First-principles data

1. monoclinic HfO2 (-111) surface after fluorination (18.3 × 10¹⁴ F atoms/cm²), surface F atom (bonded to Hf; 0.5 Å below the adsorbate-free surface's top heavy atom) beside intact adsorbed H2S, adsorbed at an areal density of 0.76/nm²: r2SCAN on r2SCAN+rVV10 geometries (remark: the surface is metastable, as it has a lower form; a bond of the surface opens) F Bader charge (ground state) -0.68 e, Bader charge of F with the core hole (hole charge included) 0.04 e